Simulation summary

Q: What does rev-vdW-DF2 give for the ruthenium complex Ru(cyclo-C(CH2CH2)CHCHCHCHCH)(CH2CHCHCH2) adsorbed on the (10-15) face of Ru (remark: a bond is so stretched that an adsorbate may be little more than its pieces; some starts fell apart, so it may be short-lived)?
A: The net adsorbate charge (Bader partitioning of the electron density) is -0.76 e, the adsorption-induced work function change at a coverage of one adsorbate per 1.69 nm² is -0.84 eV and the ω_max of the adsorbate (harmonic) is 3096 cm⁻¹.

Q: What does rev-vdW-DF2 give for adsorbed C2H5 on Co(0001)?
A: The net adsorbate charge (Bader partitioning of the electron density) is -0.31 e, the adsorption-induced work function change at a coverage of one adsorbate per 0.85 nm² is -0.79 eV and the ω_max of the adsorbate (harmonic) is 3025 cm⁻¹.

Q: What does rev-vdW-DF2 give for adsorbed SiN on Mo(321)?
A: The net adsorbate charge (Bader partitioning of the electron density) is -1.09 e, the adsorption-induced work function change at a coverage of one adsorbate per 1.11 nm² is 0.05 eV and the ω_max of the adsorbate (harmonic) is 795 cm⁻¹.

Task: estimate the r²SCAN+rVV10 result for H2O on the bare RuO2(110) surface (adsorbed without dissociation, 0.85/nm²) (remark: the slab's magnetism is unchecked; the slab's magnetism is probably much exaggerated).
Answer: Bader net charge on the adsorbed molecule or its fragments 0.10 e, work function change upon adsorption -0.37 eV and absolute net spin population of the adsorbate from Hirshfeld analysis 0.00 μ_B

Task: estimate the r²SCAN+rVV10 result for bis(1-dimethylamino-2-propoxo)copper adsorbed on hydroxylated α-Al2O3(0001), with 15.3 bridging OH per nm² (adsorbed without dissociation, 0.73/nm²).
Answer: Bader net charge on the adsorbed molecule or its fragments 0.03 e, adsorption-induced vacuum level shift -0.50 eV and absolute net spin population of the adsorbate from Hirshfeld analysis 0.93 μ_B

Task: estimate the rev-vdW-DF2 result for Al(iPr-amd)I adsorbed on Al/Ni-terminated NiAl(110) (iPr-amd: N,N'-diisopropylacetamidinate) (remark: a bond is so stretched that an adsorbate may be little more than its pieces; some starts fell apart, so it may be short-lived).
Answer: net adsorbate charge (Bader partitioning of the electron density) 0.57 e, adsorption-induced work function change at a coverage of one adsorbate per 1.64 nm² -1.17 eV and ω_max of the adsorbate (harmonic) 3093 cm⁻¹

Task: estimate the r²SCAN+rVV10 result for ZnCl2 adsorbed on bare wurtzite ZnO(10-10) (coverage 0.75 per nm², intact).
Answer: Bader net charge on the adsorbed molecule or its fragments 0.01 e and adsorption-induced vacuum level shift 0.09 eV

Q: What does r²SCAN+rVV10 give for adsorption system of CF3 on hydroxylated ZrO2(-111) (monoclinic phase), 4.5 bridging OH nm^-2 (adsorbed without dissociation, 0.75/nm²) (remark: the gap nearly closes, so it's sensitive to the cell and method; a bond of the surface opens)?
A: The Bader net charge on the adsorbed molecule or its fragments is 0.50 e, the adsorption-induced vacuum level shift is 0.47 eV and the absolute net spin population of the adsorbate from Hirshfeld analysis is 0.00 μ_B.

Q: What does r²SCAN+rVV10 give for PH3 adsorbed on Cl-terminated Si(100)-(2×1) with one Cl per dimer atom (adsorbed without dissociation, 0.85/nm²)?
A: The Bader net charge on the adsorbed molecule or its fragments is 0.01 e and the adsorption-induced vacuum level shift is 0.01 eV.

Q: What does rev-vdW-DF2 give for adsorbed SiCl on W(110) (remark: some starts fell apart, so it may be short-lived)?
A: The net adsorbate charge (Bader partitioning of the electron density) is -0.34 e, the adsorption-induced work function change at a coverage of one adsorbate per 1.14 nm² is 0.22 eV and the ω_max of the adsorbate (harmonic) is 574 cm⁻¹.

Q: What does r²SCAN+rVV10 give for neopentane adsorbed on α-cristobalite SiO2(101) with 4.9 single silanols per nm² (adsorbed without dissociation, 0.61/nm²)?
A: The Bader net charge on the adsorbed molecule or its fragments is 0.02 e and the adsorption-induced vacuum level shift is -0.16 eV.

Task: estimate the rev-vdW-DF2 result for CCHC adsorbed on Al-terminated Al3Ta(110).
Answer: net adsorbate charge (Bader partitioning of the electron density) -3.17 e, adsorption-induced work function change at a coverage of one adsorbate per 1.4 nm² 0.09 eV and ω_max of the adsorbate (harmonic) 2930 cm⁻¹

Q: What does rev-vdW-DF2 give for CH3CH adsorbed on the Si-terminated TaSi2(10-12) surface?
A: The net adsorbate charge (Bader partitioning of the electron density) is -1.03 e, the adsorption-induced work function change at a coverage of one adsorbate per 1.53 nm² is -0.13 eV and the ω_max of the adsorbate (harmonic) is 2978 cm⁻¹.

Task: estimate the rev-vdW-DF2 result for SiI2OCH3 adsorbed on Si-terminated NbSi2(10-12) (remark: some starts fell apart, so it may be short-lived).
Answer: net adsorbate charge (Bader partitioning of the electron density) -0.64 e, adsorption-induced work function change at a coverage of one adsorbate per 1.53 nm² -0.40 eV and ω_max of the adsorbate (harmonic) 3057 cm⁻¹

Task: estimate the rev-vdW-DF2 result for adsorbed OH on Rh(111).
Answer: net adsorbate charge (Bader partitioning of the electron density) -0.46 e, adsorption-induced work function change at a coverage of one adsorbate per 1.01 nm² -0.46 eV and ω_max of the adsorbate (harmonic) 3630 cm⁻¹

Task: estimate the r²SCAN+rVV10 result for atomic O adsorbed on bare hexagonal La2O3(0001) (surface coverage 0.83 /nm²).
Answer: Bader net charge on the adsorbed molecule or its fragments -0.71 e, adsorption-induced vacuum level shift 0.08 eV and absolute net spin population of the adsorbate from Hirshfeld analysis 0.00 μ_B

Q: What does rev-vdW-DF2 give for adsorbed SiH3SiHSiH3 on the silicon-terminated (111) surface of C54-phase TiSi2 already bearing 17.6 titanium adatoms per square nanometer (slab area 1.36 × 10⁻¹⁴ cm² per cell) (remark: an adsorbed state may be short-lived)?
A: The net adsorbate charge (Bader partitioning of the electron density) is -1.35 e, the adsorption-induced work function change is 0.10 eV and the ω_max of the adsorbate (harmonic) is 2145 cm⁻¹.

Task: estimate the rev-vdW-DF2 result for ScCp2 adsorbed on Al/Sc-terminated Al3Sc(111).
Answer: net adsorbate charge (Bader partitioning of the electron density) 0.11 e, adsorption-induced work function change at a coverage of one adsorbate per 2.03 nm² -0.51 eV and ω_max of the adsorbate (harmonic) 3138 cm⁻¹

Q: What does r²SCAN+rVV10 give for NH adsorbed on the clean Si-Co-Si-terminated CoSi2(111) surface (adsorbed without dissociation, 0.91/nm²) (remark: a bond of the surface opens)?
A: The Bader net charge on the adsorbed molecule or its fragments is -1.51 e, the work function change upon adsorption is -0.43 eV and the absolute net spin population of the adsorbate from Hirshfeld analysis is 0.00 μ_B.

Q: What does r²SCAN+rVV10 give for CH3F adsorbed on the fluorinated m-HfO2(-111) surface with a surface F density of 18.3 nm⁻² (adsorbed without dissociation, 0.76/nm²) (remark: the surface is metastable, as it has a lower form; a bond of the surface opens)?
A: The Bader net charge on the adsorbed molecule or its fragments is 0.05 e and the adsorption-induced vacuum level shift is -0.51 eV.

Task: estimate the rev-vdW-DF2 result for MeCp adsorbed on Ir(111) precovered with 5.6 CO per nm² (slab area 1.61 × 10⁻¹⁴ cm² per cell).
Answer: net adsorbate charge (Bader partitioning of the electron density) 0.00 e, adsorption-induced work function change -0.51 eV and ω_max of the adsorbate (harmonic) 3108 cm⁻¹

Task: estimate the r²SCAN+rVV10 result for NH3 adsorbed on bare diamond(100), with symmetric dimers (2×1) (coverage 0.99 per nm², intact).
Answer: Bader net charge on the adsorbed molecule or its fragments 0.30 e and adsorption-induced vacuum level shift -0.96 eV

Task: estimate the rev-vdW-DF2 result for CHC adsorbed on Ni/Si-terminated NiSi(111) precovered with 10.4 Si per nm² (1.16 nm² cell).
Answer: net adsorbate charge (Bader partitioning of the electron density) -2.08 e, adsorption-induced work function change -0.13 eV and ω_max of the adsorbate (harmonic) 2972 cm⁻¹

Task: estimate the rev-vdW-DF2 result for Ti(CH3C(CH2)CH3)CpCl2 adsorbed on Al-terminated Al3Ti(110) (remark: some starts fell apart, so it may be short-lived).
Answer: net adsorbate charge (Bader partitioning of the electron density) -2.49 e, adsorption-induced work function change at a coverage of one adsorbate per 1.87 nm² -0.10 eV and ω_max of the adsorbate (harmonic) 3137 cm⁻¹